First-principles data

| Compound | Symmetry | Case | Method | Remark | Theoretical energy band gap [eV] | lab value |
|---|---|---|---|---|---|---|
| Ag2SSe3SiZn | Cm | +2.4% isotropic strain within the (001) plane | B3LYP | - | 2.1 | - |
| SrTlO6I | P312 | - | HSEsol | - | 3.3 | - |
| C10H6N2O2 | P-1 | - | HSE06+D3(BJ) | - | 2.7 | - |
| VFe2Al | Fm-3m | +1% biaxial strain in the (001) plane, other dimensions held | DFT-LDA | - | 0.0 | - |
| Ga5InP2Sb4 | P3m1 | under 4 GPa | SCAN0 | doubtful | 0.5 | - |
| BaO3Pt | P6_3/mmc | - | PBEsol+U | - | 1.8 | - |
| MgPbSSe | P-6m2 | -0.8% isotropic strain within the (0001) plane | DFT-LDA | - | 0.5 | - |
| GePbSe4Sr | Ama2 | under +2.4% shear between [100] and [010] | r2SCAN meta-GGA | - | 1.8 | - |
| Mo2PtSe8V | P2/m | - | r²SCAN+rVV10 | - | 0.0 | - |
| InBi | P4/mmm | - | rSCAN | - | 0.0 | - |
| CO2 | Fm-3m | - | N12-SX | - | 0.0 | - |
| AlSSbSe3 | P1 | - | HSE06 hybrid DFT | - | 2.3 | - |
| Li2SnF6 | R3 | - | DFT-LDA | - | 5.2 | - |
| InNTi2 | P6_3/mmc | (0001)-plane biaxial strain: +3%, cell clamped out of plane | DFT-LDA | - | 0.0 | unstrained InNTi2 (Cr2AlC type, P63/mmc): band gap 0 eV (a metal, no gap) |
| Mg5S4SeTeZn | Pm | - | MN12-SX | - | 2.3 | - |
| GdNi2P2 | I4/mmm | - | HSE06 hybrid DFT | - | 0.0 | - |
| O3SnTa | C2 | (100)-plane biaxial strain: +1.6%, cell clamped out of plane | HSE06 hybrid DFT | - | 0.0 | - |
| AlBaFGe | P4/nmm | - | SCAN | - | 0.0 | - |
| As3B2In2P | Cm | +1.5% isotropic strain within the (010) plane | HSE06 hybrid DFT | - | 0.4 | - |
| AlBN2 | P-4m2 | (110)-plane biaxial strain: +3%, cell clamped out of plane | GLLB-SC | - | 4.7 | - |
| AlPd2 | C2/m | - | HISS | - | 0.0 | - |
| LaNd2OSn | P4/mmm | -2% isotropic strain within the (001) plane | HSE06 hybrid DFT | - | 0.0 | - |
| CsPrS2 | R-3m | - | HSE06 hybrid DFT | - | 0.0 | - |
| AgAl4 | R-3m | uniaxial strain ∥ [1-100]: -2.4% | DFT-LDA | - | 0.0 | - |